{"formula": "Ca6InGaO2", "sg": "Fm-3m", "xc": "DFT-PBEsol", "density of states within about 0.2 eV of the Fermi level [states/eV per atom]": 0.736}
{"formula": "RhIr2", "sg": "I4/mmm", "xc": "DFT-r2SCAN", "volume [Å³/atom]": 14.0}